We ran DFT-r2SCAN on a neutral vacant Mo site (Va_{Mo}) (next to 2 Ag, 1 Al, 10 Mo and 1 Pt) in monoclinic Mo12PtAg2Al (No. 10) (32-atom simulation cell) and found that its average displacement of first-nearest-neighbor atoms away from the defect site is -0.018 angstrom and its largest displacement magnitude among host-lattice atoms is 0.161 angstrom.

We ran DFT-r2SCAN on a neutral O vacancy in K5CoSeO2 (P4/mmm) (36-atom cell) and found that its average displacement of first-nearest-neighbor atoms away from the defect site is 0.078 angstrom and its largest displacement magnitude among host-lattice atoms is 0.098 angstrom.

When a neutral vacant Cs site (Va_{Cs}) in hexagonal CsIrS2 (No. 194) (32-atom simulation cell) is calculated with DFT-r2SCAN, the average displacement of first-nearest-neighbor atoms away from the defect site is 0.000 angstrom and the largest displacement magnitude among host-lattice atoms is 0.043 angstrom.

When a neutral vacant O site (Va_{O}) (site 3 of 5) in orthorhombic Bi3NbO7 (No. 20) (44-atom simulation cell) is calculated with DFT-r2SCAN, the average displacement of first-nearest-neighbor atoms away from the defect site is -0.032 angstrom and the largest displacement magnitude among host-lattice atoms is 0.193 angstrom.

We ran DFT-r2SCAN on a neutral vacant As site (Va_{As}) in WZ AlAs (48-atom simulation cell) and found that its average displacement of first-nearest-neighbor atoms away from the defect site is -0.225 angstrom and its largest displacement magnitude among host-lattice atoms is 0.297 angstrom.

When a neutral vacant Si site (Va_{Si}) in monoclinic Ba2SiSe5 (No. 8) (32-atom simulation cell) is calculated with DFT-HSE06 (remark: doubtful: the cell, or its vacuum, may be too small for this result), the average displacement of first-nearest-neighbor atoms away from the defect site is 0.014 angstrom and the largest displacement magnitude among host-lattice atoms is 1.174 angstrom.

When a neutral vacant Te site (Va_{Te}) in tetragonal Ag2ZnSiTe4 (No. 121) (32-atom simulation cell) is calculated with DFT-r2SCAN, the average displacement of first-nearest-neighbor atoms away from the defect site is -0.505 angstrom and the largest displacement magnitude among host-lattice atoms is 1.195 angstrom.

When a neutral Pt-on-S antisite (site 1 of 2) in SnPt3S4Se4 (P-3m1) (36-atom cell) is calculated with r2SCAN+D3(BJ), the average displacement of first-nearest-neighbor atoms away from the defect site is -0.062 angstrom and the largest displacement magnitude among host-lattice atoms is 0.220 angstrom.